Calculated properties

Task: estimate the GGA-PBE result for a neutral aluminum-on-scandium antisite defect (site 3 of 3) in ordered Sc0.6In0.2Al0.2N in R3m (cell size N_atoms = 30).
Answer: mean outward shift of the defect site's first shell of neighbours -0.087 Å and largest shift of a host atom 0.120 Å

Task: estimate the PBE+D3(BJ) result for ordered GaTe0.25Se0.75 in Cm.
Answer: volume 25.9 Å³/atom

Task: estimate the GGA-PBEsol result for Au substituting for Fe in FeAl2O4 in I41/amd (1 in 4).
Answer: substitution energy 2.61 eV

Q: What does r2SCAN meta-GGA give for La2NiO4 in Fmmm?
A: The magnetic moment is 0.17 μB/atom.